Computed values

Na2LiRh3O6 (C2/m), neutral Li interstitial, 36-atom cell
functional: PBE
calculated widest gap near the Fermi level: 1.178 eV
calculated gap between filled and empty levels: 0.000 eV